First-principles data

trigonal Mo6Sn2O (No. 164) by PBEsol → density of states within about 0.2 eV of the Fermi energy 0.663 states/eV per atom, Voigt–Reuss–Hill shear modulus 56.05 GPa, polycrystalline Young's modulus (Hill) 155.5 GPa, C11 320.3 GPa, C12 205.1 GPa, C13 173.2 GPa
hexagonal Sc3CuIn3Si2 (No. 189) by PBEsol → room-temperature resistivity 37 μΩ·cm